Calculations on Ni2Au (space group P-3m1) (on the lattice of Rh2Au) with GGA-PBEsol yield a mean density of states in a window of roughly ±0.2 eV centred on EF of 1.685 states/eV per atom, an average band velocity magnitude at EF of 2.088 10⁵ m/s, a near-EF spin polarization of -77.13 %, an arithmetic mean of the Voigt and Reuss shear moduli of 32.60 GPa, a Young's modulus (Voigt–Reuss–Hill average) of 86.75 GPa and a single-crystal elastic constant C11 of 179.9 GPa. In the lab, FeRh (CsCl type, Pm-3m) shows an ordered moment of 3.17 μB (for Fe, ferromagnetic state above 320 K, near-equiatomic). Calculations on FeRh (space group Pmma) with PBEsol+SOC (remark: not the ground state) yield a mean density of states in a window of roughly ±0.2 eV centred on EF of 1.570 states/eV per atom, a maximum site-projected spin moment of 1.993 μ_B and a magnitude of the largest atomic orbital magnetic moment of 0.073 μ_B. Calculations on Mn₅Si₂Al (space group I4/mmm) with GGA-PBEsol yield a mean density of states in a window of roughly ±0.2 eV centred on EF of 1.108 states/eV per atom, a near-EF spin polarization of -9.24 %, a maximum site-projected spin moment of 1.634 μ_B, a spin-orbit-induced magnetic anisotropy energy (positive for an easy axis) of -0.047 meV/atom, a Ku of -0.681 MJ/m³ and an orbital magnetic moment μL of the most magnetic species of 0.016 μ_B. With r²SCAN, we obtain for MgCu₄Sn (space group F-43m) a mean density of states in a window of roughly ±0.2 eV centred on EF of 0.140 states/eV per atom. With v2-sregTM, we obtain for Ni₅GaP (space group P4/mmm) a mean density of states in a window of roughly ±0.2 eV centred on EF of 0.180 states/eV per atom. Calculations on Nb₇Ni (space group Im-3m) with WC yield a mean density of states in a window of roughly ±0.2 eV centred on EF of 0.952 states/eV per atom. Calculations on Cu₃TeO₃F₃ (space group R3) with GGA-PBEsol yield a mean density of states in a window of roughly ±0.2 eV centred on EF of 0.539 states/eV per atom, a near-EF spin polarization of -78.33 % and a maximum site-projected spin moment of 0.575 μ_B. With r²SCAN, we obtain for TeS (space group P6₃mc) a mean density of states in a window of roughly ±0.2 eV centred on EF of 0.306 states/eV per atom, an average band velocity magnitude at EF of 2.333 10⁵ m/s and a ΔE (vs. P1 phase) of 442.0 meV/atom. With LDA (VWN), we obtain for LiMgPtPb (space group F-43m) a mean density of states in a window of roughly ±0.2 eV centred on EF of 0.267 states/eV per atom and an average band velocity magnitude at EF of 9.522 10⁵ m/s. With GGA-PBEsol, we obtain for TiMoNi₄Ag₂ (space group P-4m2) a mean density of states in a window of roughly ±0.2 eV centred on EF of 1.437 states/eV per atom, a near-EF spin polarization of 40.32 % and a maximum site-projected spin moment of 1.318 μ_B. Calculations on W₂TaS₂Se₂Te₂ (space group P3m1) with HSE06+D3(BJ) yield a mean density of states in a window of roughly ±0.2 eV centred on EF of 0.378 states/eV per atom. With N12, we obtain for Gd₂CoAl₄Ge₂ (space group I4/mmm) a mean density of states in a window of roughly ±0.2 eV centred on EF of 0.646 states/eV per atom, a near-EF spin polarization of -56.65 % and a maximum site-projected spin moment of 6.668 μ_B. With MS0, we obtain for V₂Cr₃Ru (space group R-3m) a mean density of states in a window of roughly ±0.2 eV centred on EF of 0.994 states/eV per atom, a near-EF spin polarization of 19.20 % and a maximum site-projected spin moment of 0.878 μ_B. Calculations on Co₃CuAl₄ (space group P4/mmm) (+1.2% uniaxial strain parallel to [100]) with r²SCAN yield a mean density of states in a window of roughly ±0.2 eV centred on EF of 0.375 states/eV per atom, a strain energy per atom of 1.180 meV/atom and a uniaxial tensile stress (negative in compression) of 2.680 GPa. Calculations on IrNiCu2 (space group C2/m) (-1% biaxial strain in the (100) plane) with GGA-PBEsol yield a mean density of states in a window of roughly ±0.2 eV centred on EF of 0.959 states/eV per atom, an average band velocity magnitude at EF of 2.899 10⁵ m/s, a strain energy per atom of 3.631 meV/atom and a mean in-plane stress (negative in compression) of -5.155 GPa. With HSE, we obtain for FePd₃Cu (space group Cmcm) a mean density of states in a window of roughly ±0.2 eV centred on EF of 0.294 states/eV per atom, a near-EF spin polarization of -34.40 % and a maximum site-projected spin moment of 3.806 μ_B. With MS-B86bl, we obtain for TiMo₂S₂Se₄ (space group P3m1) (-1% uniaxial strain parallel to [1-100]) a mean density of states in a window of roughly ±0.2 eV centred on EF of 0.229 states/eV per atom. Calculations on Rh₃AgCu₄ (space group P2/m) with GGA-PBEsol yield a mean density of states in a window of roughly ±0.2 eV centred on EF of 0.850 states/eV per atom. Calculations on VCoGe₂ (space group P4/nmm) ((001) plane strained biaxially by -1%) with r²SCAN yield a mean density of states in a window of roughly ±0.2 eV centred on EF of 0.695 states/eV per atom, a strain energy per atom of 2.733 meV/atom and a mean in-plane stress (negative in compression) of -3.340 GPa. With WC, we obtain for Ti2MoCo (space group Fm-3m) a mean density of states in a window of roughly ±0.2 eV centred on EF of 0.994 states/eV per atom and an average band velocity magnitude at EF of 3.069 10⁵ m/s. Calculations on V₂CrTe₆ (space group C2/m) with rev-vdW-DF2 (remark: doubtful) yield a mean density of states in a window of roughly ±0.2 eV centred on EF of 0.498 states/eV per atom, a near-EF spin polarization of -30.12 % and a maximum site-projected spin moment of 2.257 μ_B. Calculations on WV₂C (space group Cmcm) (+2% uniaxial strain parallel to [100]) with r²SCAN yield a mean density of states in a window of roughly ±0.2 eV centred on EF of 0.450 states/eV per atom, a strain energy per atom of 4.744 meV/atom and a uniaxial tensile stress (negative in compression) of 6.911 GPa. Calculations on Sr₄Zn (space group I4/mmm) (+2.4% biaxial (100) strain at constant perpendicular cell length) with HSE yield a mean density of states in a window of roughly ±0.2 eV centred on EF of 1.058 states/eV per atom, a strain energy per atom of 5.942 meV/atom and a mean in-plane stress (negative in compression) of 0.790 GPa. Calculations on MoMnNi₆ (space group P-6m2) with r²SCAN+rVV10 yield a mean density of states in a window of roughly ±0.2 eV centred on EF of 0.813 states/eV per atom, a near-EF spin polarization of 19.92 % and a maximum site-projected spin moment of 3.784 μ_B. With r²SCAN, we obtain for La₂Cu₂AlGa₅ (space group Amm2) (+1.2% uniaxial strain parallel to [001]) a mean density of states in a window of roughly ±0.2 eV centred on EF of 0.325 states/eV per atom, a strain energy per atom of 0.860 meV/atom and a uniaxial tensile stress (negative in compression) of 1.137 GPa. With WC, we obtain for Ag₈Ga (space group I4/mmm) (remark: doubtful) a mean density of states in a window of roughly ±0.2 eV centred on EF of 0.304 states/eV per atom. Calculations on Ag₇Ge (space group Fm-3m) (+1% biaxial (001) strain at constant perpendicular cell length) with LDA yield a mean density of states in a window of roughly ±0.2 eV centred on EF of 0.288 states/eV per atom. Calculations on BaSrPt2Sn6 (space group Amm2) with HSE (remark: doubtful) yield a mean density of states in a window of roughly ±0.2 eV centred on EF of 0.361 states/eV per atom. With r²SCAN, we obtain for Hf₅P₄ (space group I4/m) a mean density of states in a window of roughly ±0.2 eV centred on EF of 0.507 states/eV per atom. With rev-vdW-DF2, we obtain for Sn₂SeTe (space group Pmn2₁) (same cell size and shape as Ge₂SeTe) a mean density of states in a window of roughly ±0.2 eV centred on EF of 0.072 states/eV per atom. With WC, we obtain for L21 FeCo₂Ga (at a pressure of 6 GPa) a mean density of states in a window of roughly ±0.2 eV centred on EF of 0.282 states/eV per atom, an average band velocity magnitude at EF of 5.984 10⁵ m/s, a near-EF spin polarization of 52.71 % and a maximum site-projected spin moment of 2.722 μ_B. Calculations on TaMo₂B₂ (space group P4/mbm) (+2.4% biaxial (001) strain at constant perpendicular cell length) with HISS yield a mean density of states in a window of roughly ±0.2 eV centred on EF of 0.387 states/eV per atom, a strain energy per atom of 31.88 meV/atom and a mean in-plane stress (negative in compression) of 17.37 GPa.